Computed values

## cubic CaO(100)/orthorhombic Ca3Ti2O7(100)
r2SCAN+rVV10 results
work of interfacial separation: 0.82 J m-2
minimum interfacial distance: 2.31 angstrom
interface dipole: -0.08 eV

## Ir(001) on WO3(−101) (monoclinic tungsten trioxide structure)
r2SCAN+rVV10 results
remark: this method failed a lab check: a work of adhesion's change between two substrates
work of separation (WoS): 0.82 J m-2
work of adhesion (capped at twice the metal surface energy): 0.82 J m-2
Young's contact angle: 140 degrees

## orthorhombic TaB(001)/hexagonal MoTe2(0001)
r2SCAN+rVV10 results
remark: this method failed a lab check: work of separation
work of interfacial separation: 1.23 J m-2

## AgBiP2Se6 (2L)
r2SCAN+rVV10 results
remark: this method failed a lab check: work of separation
interlayer separation energy: 0.261 J m-2

## hexagonal Ru(10-10)/tetragonal BaNb7O9(001)
r2SCAN+rVV10 results
work of interfacial separation: 2.50 J m-2
minimum interfacial distance: 2.20 angstrom
contact potential difference Φ(Ru) − Φ(BaNb7O9): 1.75 eV

## tetragonal CuGaSe2(110)/tetragonal CuInS2(110)
r2SCAN+rVV10 results
work of separation (WoS): 1.24 J m-2
minimum distance across the interface: 2.25 angstrom
interface dipole: 0.00 eV

## cubic Co2FeAl(111)/rhombohedral Ge4As2Te7(0001)
r2SCAN+rVV10 results
remark: this method failed a lab check: work of separation
work of interfacial separation: 2.22 J m-2

## Fd-3m LaNi2(110) on Pnma Ca2Ge(011)
r2SCAN+rVV10 results
remark: this method failed a lab check: work of separation
work of interfacial separation: 1.50 J m-2

## Fm-3m Ni(100) on I4/m Nb4N5(001)
r2SCAN+rVV10 results
work of interfacial separation: 2.82 J m-2
minimum interfacial distance: 1.93 angstrom
contact potential difference Φ(Ni) − Φ(Nb4N5): 2.03 eV

## orthorhombic SiSe2(100)/orthorhombic Mg2PN3(100)
r2SCAN+rVV10 results
work of interfacial separation: 0.27 J m-2
minimum interfacial distance: 2.77 angstrom
interface dipole: -0.14 eV

## In(101)/GaPO4(01−12) (berlinite structure)
r2SCAN+rVV10 results
remark: this method failed a lab check: a work of adhesion's change between two substrates
work of separation (WoS): 0.46 J m-2
work of adhesion (capped at twice the metal surface energy): 0.46 J m-2
Young's contact angle: 96 degrees

## Pd(111) on Mo2B(101) (CuAl2 structure)
r2SCAN+rVV10 results
work of separation (WoS): 4.52 J m-2
work of adhesion (capped at twice the metal surface energy): 3.78 J m-2
Young's contact angle: 0 degrees
interfacial separation: 1.92 angstrom